DFT results

sp²-bonded a-BN with one extra Sn atom, charge 0 e, most stable site in each amorphous cell, cell-averaged by DD-PBE0 on r²SCAN geometries (remark: not checked against measurements; the glass is a bond-switching model; the guest binds to a flaw of the glass in some cells; an electronic state is unsure; the glass settled further in some cells) -> solution energy (against a free Sn atom) -2.24 eV
hydrogenated amorphous silicon nitride (SiN:H) with 20% H (modelled as Si44N62H26), one H2O molecule, at one cell's lowest site, centred 2.12 Å from the nearest atom of the undisturbed glass, closest contact H to N 1.88 Å by r²SCAN on r²SCAN+rVV10 geometries (remark: not checked against measurements; the glass is a bond-switching model; for the intact gas, which may also react with the glass) -> solution energy (from the free gas, negative if bound) -0.21 eV
MoSi2 (space group I4/mmm), interstitial Ru by RPBE on r²SCAN geometries (remark: not checked against measurements; may not be converged with the cell's size) -> solution energy (against bulk Ru) 5.02 eV
vitreous TiSi2O6, one H2 molecule, min.-energy site, 1 cell, d(center–nearest atom) = 2.41 Å in pristine glass, min. contact d(H···O) = 2.29 Å by r²SCAN+rVV10 (remark: not checked against measurements; a learned potential made the glass) -> solution energy (from the free gas, negative if bound) -0.19 eV, zero-point correction to the solution energy 0.12 eV
titanium trialuminide (TiAl3) (space group I4/mmm), manganese replacing titanium, rich limits from the elemental reference phases or the onset of spontaneous vacancy formation, neglecting secondary compound phases by RPBE on r²SCAN geometries (remark: not checked against measurements) -> solution energy (Ti-rich, Mn from bulk Mn) 0.98 eV, solution energy (Al-rich, Mn from bulk Mn) -0.57 eV
Cu atom inserted into amorphous WO3, q = +1, EF = Eg/2 above the VBM, average of the lowest-energy sites of all cells by r²SCAN (remark: not checked against measurements; a learned potential made the glass; the glass settled further in some cells) -> solution energy (against bulk Cu) -1.42 eV, solution energy (against a free Cu atom) -5.32 eV
amorphous SiC:H with a hydrogen content of 42 at.% (simulation cell Si40C44H60), one NH3 molecule, lowest-energy solute site in one amorphous cell, centred 2.28 Å from the nearest atom of the solute-free host, minimum solute–host separation r(H–H) = 1.97 Å by rev-vdW-DF2 on r²SCAN+rVV10 geometries (remark: not checked against measurements; the glass is a bond-switching model) -> solution energy (from the free gas, negative if bound) -0.19 eV
TiSi2 (space group Fddd), Al on Si's site, rich limits set by the pure elements or spontaneous vacancies, ignoring other compounds by r²SCAN (remark: not checked against measurements) -> solution energy (Ti-rich, Al from bulk Al) -0.44 eV, solution energy (Si-rich, Al from bulk Al) 0.35 eV
hydrogenated amorphous silicon carbonitride (SiCN:H) with 39% H (modelled as Si36N22C28H54), one He atom, at one cell's lowest site, centred 2.82 Å from the nearest atom of the undisturbed glass, closest contact He to H 2.82 Å by rev-vdW-DF2 on r²SCAN+rVV10 geometries (remark: not checked against measurements; the glass is a bond-switching model) -> solution energy (from the free gas, negative if bound) -0.05 eV
an extra Rh atom in amorphous Ni55W45, relaxed from the largest voids, mean over sites by PBEsol on r²SCAN geometries (remark: not checked against measurements; a learned potential made the glass) -> solution energy (against bulk Rh) -0.27 eV
Mo (space group Im-3m), O trapped at a vacancy, O next to 5 Mo, including the vacancy's formation, O taken from O2 gas by r²SCAN+rVV10 on rescaled r²SCAN geometries (remark: not checked against measurements) -> solution energy (without zero-point energy) 0.12 eV, solution energy (with zero-point energy from r2SCAN) 0.15 eV
W (space group Im-3m), interstitial F, most stable site, F next to 4 W, F taken from F2 gas by r²SCAN (remark: not checked against measurements) -> solution energy (without zero-point energy) 2.87 eV, solution energy (with zero-point energy) 2.94 eV
an extra Be atom in amorphous SiO2, charge +1, Fermi level at mid-gap, mean over cells' lowest sites by PBEsol on r²SCAN geometries (remark: not checked against measurements; a learned potential made the glass; charge or spin leaves the guest in some cells) -> solution energy (against bulk Be) 1.42 eV, solution energy (against a free Be atom) -2.56 eV
Li atom inserted into amorphous AlN, q = +1, EF = Eg/2 above the VBM, average of the lowest-energy sites of all cells by HSE06 on r²SCAN geometries (remark: not checked against measurements; a learned potential made the glass) -> solution energy (against a free Li atom) -2.52 eV
tantalum nitride (TaN) (space group P-6m2), titanium interstitial by r²SCAN (remark: not checked against measurements) -> solution energy (against bulk Ti) 11.06 eV
borophosphosilicate glass (BPSG) with 3 B and 2 P atoms per 14 Si atoms (Si28B6P4O75 cell), one Ne atom, min.-energy site, 1 cell, d(center–nearest atom) = 2.86 Å in pristine glass, min. contact d(Ne···O) = 2.88 Å by r²SCAN+rVV10 (remark: not checked against measurements; the glass is a bond-switching model) -> solution energy (from the free gas, negative if bound) -0.16 eV, zero-point correction to the solution energy 0.01 eV
Mo atom inserted into amorphous La2O3, q = +5, EF = Eg/2 above the VBM, average of the lowest-energy sites of all cells by r²SCAN (remark: not checked against measurements; a learned potential made the glass; the glass settled further in some cells) -> solution energy (against bulk Mo) -0.07 eV, solution energy (against a free Mo atom) -5.69 eV
tungsten disilicide (WSi2) (space group I4/mmm), ruthenium replacing silicon by PBEsol on r²SCAN geometries (remark: not checked against measurements; may not be converged with the cell's size) -> solution energy (against bulk Ru and bulk Si) 3.24 eV
an extra In atom in amorphous Al3O3N, charge +1, Fermi level at mid-gap, mean over cells' lowest sites by HSE06 on r²SCAN geometries (remark: not checked against measurements; a learned potential made the glass) -> solution energy (against a free In atom) -0.57 eV
an extra Na atom in amorphous Ti42Si8N50, relaxed from the largest voids, mean over sites by RPBE on r²SCAN geometries (remark: not checked against measurements; a learned potential made the glass) -> solution energy (against bulk Na) 0.02 eV
densified SiO2 glass, one HCl molecule, min.-energy site, 1 cell, d(center–nearest atom) = 2.78 Å in pristine glass, min. contact d(H···O) = 1.84 Å by r²SCAN on r²SCAN+rVV10 geometries (remark: not checked against measurements; the glass is a bond-switching model; for the intact gas, which may also react with the glass) -> solution energy (from the free gas, negative if bound) 0.31 eV
Al atom inserted into amorphous HfSiO4, q = +3, EF = Eg/2 above the VBM, average of the lowest-energy sites of all cells by DD-PBE0 on r²SCAN geometries (remark: not checked against measurements; a learned potential made the glass) -> solution energy (against a free Al atom) -6.93 eV
ruthenium aluminide (RuAl) (space group Pm-3m), germanium replacing aluminum, rich limits from the elemental reference phases or the onset of spontaneous vacancy formation, neglecting secondary compound phases by PBEsol on r²SCAN geometries (remark: not checked against measurements) -> solution energy (Ru-rich, Ge from bulk Ge) -0.99 eV, solution energy (Al-rich, Ge from bulk Ge) 0.27 eV
Nb4N3 (space group I4/mmm), copper replacing nitrogen, lowest-energy inequivalent site by PBEsol on r²SCAN geometries (remark: not checked against measurements) -> solution energy (against bulk Cu and N2) 5.92 eV
tungsten carbide (WC) (space group P-6m2), copper interstitial by RPBE on r²SCAN geometries (remark: not checked against measurements) -> solution energy (against bulk Cu) 6.44 eV
an extra Sr atom in amorphous Al2O3, charge +2, Fermi level at mid-gap, mean over cells' lowest sites by r²SCAN (remark: not checked against measurements; a learned potential made the glass) -> solution energy (against bulk Sr) -2.79 eV, solution energy (against a free Sr atom) -4.62 eV
tantalum carbide (TaC) (space group Fm-3m), silver replacing carbon, rich limits from the elemental reference phases or the onset of spontaneous vacancy formation, neglecting secondary compound phases by r²SCAN (remark: not checked against measurements) -> solution energy (Ta-rich, Ag from bulk Ag) 5.51 eV, solution energy (C-rich, Ag from bulk Ag) 6.14 eV
Zr atom inserted into amorphous TiN, starting positions at the largest voids, after relaxation, mean over sites by r²SCAN (remark: not checked against measurements; a learned potential made the glass; the glass settled further at some sites) -> solution energy (against bulk Zr) -1.21 eV
trinickel silicide (Ni3Si) (space group Pm-3m), N bound to the Si vacancy, N uptake from NH3 with H2 evolution, at a site bordered by 1 Si and 4 Ni, counting the cost of creating the vacancy by moving one Si to its elemental phase by r²SCAN+rVV10 on rescaled r²SCAN geometries (remark: not checked against measurements) -> solution energy (without zero-point energy) 5.61 eV, solution energy (with zero-point energy from r2SCAN) 5.20 eV
nickel monoaluminide (NiAl) (space group Pm-3m), N bound to the Al vacancy, N coordinated by 2 Ni and 3 Al, one Ni displaced from its own site onto the Al sublattice, vacancy formation energy included, N referenced to N2 gas and removed Al to elemental Al by r²SCAN (remark: not checked against measurements) -> solution energy (without zero-point energy) 2.65 eV, solution energy (with zero-point energy) 2.67 eV
extra Mg atom in PSG with P:Si = 1:8, charge 0 e, most stable site in each amorphous cell, cell-averaged by HSE06 on r²SCAN geometries (remark: not checked against measurements; the glass is a bond-switching model) -> solution energy (against a free Mg atom) -2.65 eV
Ru atom inserted into amorphous AlN, charge 0 e, most stable site in each amorphous cell, cell-averaged by PBEsol on r²SCAN geometries (remark: not checked against measurements; a learned potential made the glass) -> solution energy (against bulk Ru) 2.88 eV, solution energy (against a free Ru atom) -4.89 eV